Simulation summary

Q: What does ωB97X-D3(BJ) give for the transition state of the gas-phase reaction HfCp2Cl2 + Si(OH)(CH3)(OSiH3)2 → Hf(OSi(CH3)(OSiH3)2)Cp2Cl + HCl (singlet path; second reactant: a molecular model of a silanol beside a methyl; surface modeled: a low-k organosilicate)?
A: The length of the developing hydrogen–chlorine bond is 1.65 angstrom and the Mayer bond index for the forming H-Cl bond is 0.43.

Task: estimate the PBEsol + Kubo-Greenwood result for randomly distributed substitutional Pt on Si sites in tetragonal Pt2Si in No. 139 (6.1 per 100 lattice sites, or 18% of the Si sites, atoms at rest, averaged over directions) (remark: not checked against measurements; spin-orbit coupling, which is left out, would probably raise it; even the perfect host changes shape in PBEsol, so it may not keep this structure; a cell changed shape, which a film might not allow).
Answer: ρ_res 113 μΩ cm and ρ_res/c (c = defect concentration) 19 μΩ cm per % of sites

Q: What does LAK with a full core hole on r²SCAN geometries give for an O atom (neighbours Ga at 1.88 Å (which has 4 O), Zn at 2.06 Å (6 O), Ga at 2.15 Å (5 O), In at 2.18 Å (5 O)) in amorphous-phase InGaZnO4 (defect-free, quenched sample 7, 1 eV broadening, energy scale calibrated to ZnO's measured peak) (remark: not checked against measurements; a learned potential made the glass)?
A: The O K-edge absorption cross section at the 1st of 3 peaks is 0.98 Mb, the oxygen K-edge photoabsorption cross section at peak 2 of 3 is 0.70 Mb and the O K-edge XANES peak cross-section (peak 3 of 3) is 0.65 Mb.

Q: What does r²SCAN give for Ta_Hf at the (0001) I2 stacking fault in hexagonal Hf in No. 194 (remark: not checked against measurements)?
A: The E_seg at the site nearest the fault plane, negative for binding is -0.185 eV.

Q: What does r²SCAN ΔSCF on r²SCAN+rVV10 geometries give for a C atom (in C3H9Si; bonded to 3 H and Si; one of 3 alike) of the adsorbed product of the step SiMe3(NMe2) → SiMe3* + NMe2* on clean InP(110) slab (coverage 0.68 per nm²) (remark: not checked against measurements; the product may have lower forms)?
A: The C 1s core-level shift relative to C bonded to 3 H and one Si in gas-phase SiMe3(NMe2) is -0.83 eV, the initial-state contribution to the C 1s core-level shift relative to C bonded to 3 H and Si in gas-phase SiMe3(NMe2) is 0.78 eV and the final-state (relaxation) part of the C 1s binding-energy shift vs C bound to 3 H and one Si in gaseous (dimethylamino)trimethylsilane is -1.61 eV.

Task: estimate the r²SCAN+rVV10 result for the reaction O-H* + RuCpEt(CO)2 → O-RuEt(CO)2* + CpH (RuCpEt(CO)2 = dicarbonyl(cyclopentadienyl)(ethyl)ruthenium) on amorphous SiO2 with 4.1 OH per nm² (1.45 nm² cell) (remark: this method missed its lab check on barriers; one patch of a glass that a learned potential made; the adsorbed and transition states count from slightly different forms of the surface; the reference surface relaxed to a lower form; the slab has a lower form).
Answer: reaction barrier from the adsorbed state 1.57 eV

Task: estimate the r²SCAN+rVV10 result for lanthanum-doped wurtzite Al0.67Sc0.33N (16.7% of cation sites) ((0001) film at -3% biaxial strain, one quasi-random Al24Sc16La8N48 cell).
Answer: mean basal-plane Born effective charge of N (⊥ c) -3.03 e and mean Z*33 of N (3 ∥ c) -3.12 e

Q: What does transition-state theory on r²SCAN-D4//ωB97M-V give for the gas-phase reaction Mo(NtBu)2(OtBu)2 → Mo(NtBu)2(OH)(OtBu) + Me2C=CH2 (remark: not checked against measurements)?
A: The common logarithm of the unimolecular rate coefficient in the high-pressure limit (s⁻¹), 200 °C is -8.2, the common logarithm of the unimolecular rate coefficient in the high-pressure limit (s⁻¹), 300 °C is -4.3 and the common logarithm of the unimolecular rate coefficient in the high-pressure limit (s⁻¹), 400 °C is -1.5.

Task: estimate the CCSD(T)//ωB97X-D3(BJ) result for the gas-phase DI process e⁻ + Sn(SH)4 → 2e⁻ + Sn(SH)3⁺ + SH (remark: not checked against measurements).
Answer: thermodynamic energy threshold E_thr at 0 K 10.09 eV

Q: What does rev-vdW-DF2 give for CH adsorbed on Ru(10-15) (1.35 nm² cell)?
A: The integral formation energy per adsorbate at 13.3 nm⁻², CH4(g)/H2(g) references is 0.88 eV and the integral formation energy per adsorbate at 14.8 nm⁻², CH4(g)/H2(g) references is 1.04 eV.

Task: estimate the LDA result for an SnS-type monolayer of SnSe (at +1% biaxial strain, relaxed from a polar start) (remark: not checked against measurements).
Answer: armchair component of the 2D stress (tension taken as positive) 0.65 N/m and 2D normal stress along the zigzag axis (tension positive, compression negative) 0.78 N/m

Q: What does r²SCAN+rVV10 give for a free-standing ZrO2 slab (parent phase: antipolar orthorhombic Pbca, orientation: (100), cation layers: 12) (indexed on a 10.1 × 5.3 × 5.1 Å cell, bare) (remark: not checked against measurements)?
A: The surface energy σ (mean of both faces) is 2.12 J m⁻², the energy with respect to the bulk monoclinic (P21/c) phase is 315.8 meV per cation, the polymorph energy of the bulk from which the slab was cut, measured from the monoclinic (P21/c) bulk is 21.0 meV per cation and the size of the vacuum-level shift from one face to the other is 0.01 eV.